Q: What does PBEsol with a finer k-mesh on r²SCAN+rVV10 geometries give for a short-circuited Pt(111)/wurtzite Al0.67Sc0.33N(0001)/Pt(111) capacitor (8 cation planes thick, ordered alloy with zigzag chains of the rarer cation, fcc Pt strained to fit the film, abrupt single-domain model, with 1/3 N removed for each outermost cation at its top interface, polarized toward the top interface) (remark: not checked against measurements; includes any change in the interface's reconstruction)?
A: The energy change from the stoichiometric interface (relative to N2 at 0 K, uncorrected) is 1.95 eV per N removed.

Task: estimate the LDA on r²SCAN+rVV10 geometries result for a shorted capacitor of wurtzite Al0.67Sc0.33N (0001) between Al(111) electrodes (8 cation planes thick, ordered alloy with zigzag chains of the rarer cation, fcc Al strained to fit the film, abrupt single-domain model, with 1/3 N removed for each outermost cation at its top interface, polarized away from the top interface) (remark: not checked against measurements; an electrode reconstructed in the reference capacitor; includes any change in the interface's reconstruction).
Answer: energy change from the stoichiometric interface (relative to N2 at 0 K, uncorrected) 3.69 eV per N removed